Computed values

nitrogen vacancy near the Al₂O₃/Al₀.₂₅Ga₀.₇₅N(0001) interface (Al₀.₂₅Ga₀.₇₅N side of interface 2, the N-face (0001̄) of Al₀.₂₅Ga₀.₇₅N facing Al₂O₃, 0.9 Å in, 1 Al and 3 Ga neighbours) was studied in HSE (remark: one site in one model), where its net spin moment, q = +1 equals 0.00 μB and its closest Ga–Ga distance across the vacancy at charge +1 equals 3.03 angstrom.
Within r²SCAN, the complex formed by silicon substituting for aluminum and beryllium substituting for aluminum in AlN (charge 0, C1 symmetry, atom: the defect's Si, with 4 N as neighbours) is found to have a largest principal self-force constant with all other atoms frozen of 34.2 eV/Å², a second-largest eigenvalue of the single-atom Hessian (all other atoms frozen) of 30.0 eV/Å² and an on-site IFC (softest axis, other atoms fixed) of 28.5 eV/Å².
C on Si's site next to In on Si's site in diamond cubic Si in Fd-3m (charge 0, spin 1/2, about Cs symmetry, nucleus: In with 1 C at 2.31 Å and 3 Si at 2.56 to 2.61 Å, part of the defect, 2.61 Å from the atom with the most spin) was studied in HSE (remark: the cell is far too small for this state; the isotropic part lacks core polarization), where its indium-115 isotropic HFC constant equals -97.3 MHz and its ¹¹⁵In dipolar hyperfine coupling T (A∥ = A_iso + 2T) equals 43.1 MHz.
The ligand transfer F* + SnCl4 → Cl* + SnFCl3, which hands Cl to a top In atom (originally bonded to 3 O and 3 F) on surface-fluorinated bixbyite In₂O₃(111) (F coverage: 3.4 atoms/nm²) (1.78 nm² slab cell) was studied in r2SCAN+rVV10 (remark: the reagent may bind far more strongly at the surface's O), where its ZPE(TS) − ZPE(adsorbed state) equals -0.01 eV and its zero-point energy contribution to the adsorption energy prior to reaction equals 0.05 eV.
Within CCSD(T)//PBE0-D3(BJ), the gas-phase reaction Zr(NMe2)3(OAc) → Zr(NMe2)3 + OAc (remark: not checked against measurements; the program warned about an electronic state) is found to have a bond dissociation enthalpy at 298 K of 552.9 kJ mol⁻¹.
Within r²SCAN, an O atom (bonded to 1 In and 2 Zn; 3.54 Å from the defect) at an O vacancy (charge 0; the missing O was bonded to 1 In and 3 Zn; nearest metals Zn at 1.5 Å, Zn at 1.7 Å, Zn at 1.8 Å, In at 2.8 Å and In at 2.9 Å) in amorphous In-Zn oxide (In:Zn = 1:2) (remark: not checked against measurements; a learned potential made the glass; with the core hole its sign may differ) is found to have an O 1s binding energy shift in the initial-state approximation, relative to the O mean in the pristine film of -0.44 eV and a ΔE_B(O 1s, initial state) with respect to the same site in the defect-free cell of -0.08 eV.
Within ωB97M-V/C-PCM//B3LYP-D4, Si-Si oxidation in the Si(OH)₃-Si(SiH₃)₃ silicon cluster model by H₂O₂(aq) (3 extra explicit H2O, [etchant] = 1 M, multistep oxidation pathway) (remark: this method missed its lab check) is found to have a complexation free energy at 25 °C (reactant complex minus separated reactants) of 20.4 kJ mol⁻¹, a G(adduct intermediate) − G(separated reactants) at 25 °C of 79.6 kJ mol⁻¹, a relative Gibbs energy of TS2 at 25 °C (forming Si–O, breaking Si–Si and O–O, 2 H transfers, separated reactants = 0) of 100.1 kJ mol⁻¹ and a Gibbs energy ΔG of the post-reactive complex relative to the reactants at infinite separation (25 °C) of -500.3 kJ mol⁻¹.
gaseous SnMe3Cl (name: chlorotrimethyltin) was studied in G0W0@ωB97X-D3(BJ)//ωB97X-D3(BJ) (remark: not checked against measurements), where its binding energy of occupied level 8, counted from the highest, with levels of like energy grouped equals 22.7 eV and its binding energy of occupied level 9, counted from the highest, with levels of like energy grouped equals 23.9 eV.